First-principles data

We ran r2SCAN+rVV10 on rescaled rev-vdW-DF2 geometries on Zn in place of one Si atom 0.4 Å below the Si-terminated NbSi2(10-12) surface (remark: the same calculation in rev-vdW-DF2 missed its lab check on pure metals) and found that its ΔE_sub (Zn from Zn(s), Si to Si(s)) is 0.84 eV and its seg. energy (ref. like site at depth 4.1 Å, negative favors this site) is -0.31 eV.

We ran r2SCAN+rVV10 on a shorted metal-ferroelectric-metal structure of Pca2_1 Hf0.5Zr0.5O2(001) with W(110) as top and bottom electrodes (8 cation planes thick, ordered alloy, bcc W strained to fit the film, abrupt single-domain model, polarization counted from cubic fluorite, with 1/2 O added and 1/2 H added for each outermost cation at its top interface, polarized toward the top interface) (remark: not checked against measurements) and found that its out-of-plane electric field in the film (negative when opposite to the polarization) is 0.4 MV/cm.

When a perovskite cell of 4 SrTiO3 units with 1 of its titanium atoms replaced by zirconium ((110) film clamped to the lattice of SrRuO3, space group P1, pseudocubic axes a ≤ b) is calculated with r2SCAN+rVV10 (remark: not checked against measurements; for one orientation of the dopants), the unit-cell edge length a is 3.944 angstrom, the b-axis length is 3.947 angstrom, the unit-cell dimension c is 3.910 angstrom, the formula-unit volume is 60.85 Å³, the average cation–anion–cation bond angle between linked octahedra is 165.8 degrees and the max. cell-angle deviation from 90° is 1.0 degrees.

When the aqueous oxidation of the Ge-Ge bond of GeH2(GeH3)-GeH3 (a cluster model of germanium) by H2O2 with H3O⁺ (3 further explicit waters, etchant at 1 mol/L, its parts already together, one-step oxidation) is calculated with LC-ωPBE-D3(BJ)/SMD//B3LYP-D4 (remark: this method missed its lab check), the relative Gibbs energy of the pre-reactive complex (25 °C, separated reactants as zero) is 14.0 kJ/mol, the Gibbs energy of the transition state relative to the separated reactants (2 Ge-O bonds form, Ge-Ge breaks, O-O breaks and H transfer, 25 °C) is 173.7 kJ/mol and the ΔG(separated reactants → product complex) at 25 °C is -346.1 kJ/mol.

We ran a collision-limit estimate on r2SCAN-D4//PBE0-D3(BJ) on the gas-phase reaction [WCl5]2 → 2 WCl5 (remark: not checked against measurements; a ground state's spin is unsure; spin-orbit coupling is treated only roughly) and found that its maximum possible log10 k∞ at 200 °C, k∞ in s⁻¹ is 12.5.

We ran DD-RSH-CAM on Si at an interstitial site in diamond-cubic Ge (remark: a charge may not be stable; a lower state may be missing; this method missed its lab check) and found that its highest stable charge state is 2 e and its lowest stable charge state q is 0.00 e.

When the gas-phase reaction Mo(EtCp)(CO)2(NO) → Mo(EtCp)(CO)2 + NO is calculated with ωB97M(2)//PBE0-D3(BJ) (remark: not checked against measurements; a ground state's spin is unsure), the bond dissociation energy at 298 K (as an enthalpy) is 359.2 kJ/mol.

When cubic Rh (No. 225) (in tension along [100], other stresses relaxed) is calculated with r²SCAN (remark: run without spin, though a magnetic state lies lower at the highest stress; past the first instability in r2SCAN), the shortest Rh–Rh bond length at peak stress among bonds present in the unstrained crystal is 2.52 angstrom and the largest separation of initially neighboring rhodium atoms at the highest stress reached is 3.05 angstrom.

We ran RPBE//rev-vdW-DF2 on CH3CH(CH3)NC* + O* → CH3CH(CH2)NC* + OH* on Ni(111) (remark: not checked against measurements) and found that its reaction energy for separately adsorbed reactants and products is 1.01 eV.

When H2O adsorbed on Mo/N-terminated β-Mo2N(001) is calculated with rev-vdW-DF2 (remark: this method missed its lab check on binding energies), the harmonic-oscillator adsorption free energy at 10 Pa, 200 °C is 0.28 eV, the harmonic-oscillator adsorption free energy at 10 Pa, 300 °C is 0.49 eV and the harmonic-oscillator adsorption free energy at 10 Pa, 400 °C is 0.70 eV.

When a knocked-on aluminum atom in aluminum oxide Al2O3 (corundum structure, bonded to 6 O, 190-atom cell at 0 K, kicked along [1 -0.81 -0.19 -0.49], 39° from pointing at a bonded neighbour, on a line that passes 0.7 Å from the Al atom 3.1 Å ahead) is calculated with r2SCAN molecular dynamics (remark: this method missed its lab check in oxides; from the kinematics of one head-on collision with a free atom), the lowest H ion impact energy that can deliver the threshold recoil for any residual damage is 387 eV, the lowest He ion impact energy that can deliver the threshold recoil for any residual damage is 120 eV, the lowest B ion impact energy that can deliver the threshold recoil for any residual damage is 65.9 eV, the lowest F ion impact energy that can deliver the threshold recoil for any residual damage is 55.5 eV, the lowest Ar ion impact energy that can deliver the threshold recoil for any residual damage is 55.9 eV and the lowest As ion impact energy that can deliver the threshold recoil for any residual damage is 69.1 eV.

When the complex formed by P incorporated on the Si sublattice and a N monovacancy in beta-Si3N4 (No. 176) (charge +2, on the N site with 3 Si at 1.73 to 1.74 Å, atom: Si with 3 N at 1.70 to 1.73 Å, 1.8 Å from the defect) is calculated with HSE06 ΔSCF on r2SCAN geometries (remark: such values missed their lab check; the frozen core may make Si's shifts 10 to 20% too large; less sure, as charge may have moved towards the hole), the ΔE_B(Si 2p) relative to the perfect crystal is 1.13 eV.

When Mo(PhEt)2 adsorbed on Mo(110) precovered with 1.1 PhEt per nm² (1.75 nm² cell, PhEt: ethylbenzene) is calculated with rev-vdW-DF2 (remark: this method missed its lab check on clean surfaces), the surface binding energy of the adsorbate, E_b (negative if bound) is -1.79 eV and the E_ads − E_ads(clean surface), positive if weaker is 0.41 eV.

When an O atom (bonded to 3 In and 1 Zn; 2.11 Å from the defect) at interstitial H (charge +1; as a hydroxyl; nearest metals In at 2.5 Å, In at 2.7 Å, In at 2.7 Å, In at 2.7 Å and Zn at 2.7 Å) in amorphous 2:2:1 indium-gallium-zinc oxide is calculated with r²SCAN (remark: such values missed their lab check; a learned potential made the glass; includes a lasting rearrangement of the glass), the C_Q(¹⁷O) is -1.57 MHz and the electric field gradient asymmetry parameter is 0.56.

When an O atom (bonded to 4 Zn; 3.28 Å from the defect) at an O vacancy (charge +2; the missing O was bonded to 1 In, 1 Ga and 1 Zn; nearest metals Zn at 2.3 Å, In at 2.6 Å, Ga at 2.7 Å, Zn at 3.2 Å and In at 3.4 Å) in amorphous InGaZnO4 is calculated with HSE06 on r2SCAN geometries (remark: such values missed their lab check; a learned potential made the glass), the C_Q(¹⁷O) is 2.53 MHz.

We ran r2SCAN+rVV10 on the reaction [C4H7O2]* + Ru(tmm)(CO)3 → [C4H7O2]Ru(tmm)(CO)2* + CO (Ru(tmm)(CO)3 = tricarbonyl(trimethylenemethane)ruthenium) at a full inhibitor layer of butanoic acid (bound by nPrCOOH + OH* → C4H7O2* + H2O; 3.4 per nm²), less one molecule per cell, on a-SiO2 (4.1 OH/nm²) (1.45 nm² cell) (remark: not checked against measurements; one patch of a glass that a learned potential made; the separated products may be too high; the slab has a lower form) and found that its net reaction energy with reactants and products at infinite separation is 0.95 eV.